* calcium copper fluoride Ca2CuF6 (Cmce, orthorhombic): r2SCAN+U distance to the convex hull 4 meV atom⁻¹, crystal density 3.71 g/cm3
* Y2Zn2Te (R-3m): r²SCAN Y 4d partial density of states at the Fermi level per eV per Y atom 1.35, Zn 3d partial density of states at the Fermi level per eV per Zn atom 0.017, Te 5s partial density of states at the Fermi level per eV per Te atom 0.008, Te 5p partial density of states at the Fermi level per eV per Te atom 0.084
* Hf-Ag-Zn compound Hf2AgZn3 (Fmmm, orthorhombic): r²SCAN average atomic basin volume of hafnium from Bader analysis 15.7 Å³, average atomic basin volume of silver from Bader analysis 20.8 Å³, average atomic basin volume of zinc from Bader analysis 16.8 Å³
* RbPdAlF6 (Pnma): r²SCAN mean net atomic charge of Rb from Bader analysis 0.94 e, mean net atomic charge of Pd from Bader analysis 1.34 e, mean net atomic charge of Al from Bader analysis 2.64 e, mean net atomic charge of F from Bader analysis -0.82 e